Formula	System	Functional	Remark	Core-level C 1s binding energy (from the vacuum level of the adsorbate-free surface, calibrated to one measured line) [eV]
dehydrated amorphous SiO2 surface exposing strained silicon atoms and bearing 1.4 free OH groups per square nanometer	C atom (bonded to 2 H, C and N; one of 3 alike) of intact adsorbed NEt3, coverage 0.69 per nm²	HSE06 ΔSCF on r²SCAN+rVV10 geometries	its lab check passed, but had no case like this; one small patch, and a learned potential made the glass; the surface is metastable, as it has a lower form	292.15